r2SCAN+rVV10, for the best-conducting or the mean polarisation predicts that BiF₃Hg₂O₃Ta [Pc] has a lowest plasmon energy ħω_p (highest-conductivity or averaged polarization) of 2.33 eV.
r2SCAN, for the best-conducting or the mean polarisation gives Bi₇Ga₂O₁₁ [Cc] a lowest plasmon energy ħω_p (highest-conductivity or averaged polarization) of 0.90 eV.